DFT results

| crystal | symmetry | method | remark | energy of mixing ΔE_mix (reference states: Sb2Te5 and Sb2Se5, both in space group C2/m) [meV/atom] |
|---|---|---|---|---|
| Sb2Te2Se3 | C2/m | rev-vdW-DF2 | doubtful: the cell and its end members may not have kept one structure | -7.725 |